DFT-r2SCAN predicts that triclinic InGa₆TcSi₈O₂₈ [P1] has a net magnetic moment of 0.09 μB/atom.
DFT-r2SCAN predicts that CaB6O10 [P213] has a net magnetic moment of 0.00 μB/atom.
DFT-r2SCAN predicts that tetragonal Tl₂CdSiS₄ [I-42m] has a net magnetic moment of 0.00 μB/atom.
DFT-r2SCAN gives monoclinic BaZr₄N₆ [P2₁/m] a net magnetic moment of 0.00 μB/atom.
r2SCANh predicts that Ag10Ru(PO4)4F [C2] (remark: the magnetic order is undecided) has a net magnetic moment of 0.09 μB/atom.
DFT-r2SCAN predicts that rhombohedral YHf₃TiRu₅ [R3m] has a net magnetic moment of 0.00 μB/atom.
DFT-r2SCAN gives orthorhombic Ca₃Sn₂O₇ [Amm2] a net magnetic moment of 0.00 μB/atom.
DFT-r2SCAN predicts that monoclinic Ag₁₄Hg₇RuSi₆O₂₈ [C2] (remark: the magnetic order is undecided) has a net magnetic moment of 0.02 μB/atom.